DFT results

We ran vdW-DF2 on ZnCN2 [R-3m] (+2% uniaxial strain along [1-100]) and found that its strain-induced change in total energy is 1.573 meV atom⁻¹ and its tension-positive uniaxial stress is 1.778 GPa. When Ni7Si [Fm-3m] (-2.4% uniaxial strain along [111]) is calculated with PBEsol+DMFT, the calculated band gap is 0.00 eV.